Simulation summary

Q: What does DFT (r2SCAN) give for Cl on O's site next to Sr on Zr's site in monoclinic ZrO2 (P21/c) (charge -1, on the O site with 3 Zr at 2.05 to 2.16 Å) (remark: such values missed their lab check, which had only other elements)?
A: The initial-state Zr 3d binding-energy shift from the perfect crystal (one atom 2.8 Å from the defect's centre) is -0.18 eV, the initial-state Zr 3d binding-energy shift from the perfect crystal (one atom 2.9 Å from the defect's centre) is -0.07 eV, the initial-state Zr 3d binding-energy shift from the perfect crystal (one atom 4.1 Å from the defect's centre) is -0.38 eV and the initial-state Zr 3d binding-energy shift from the perfect crystal (one atom 4.2 Å from the defect's centre) is -0.10 eV.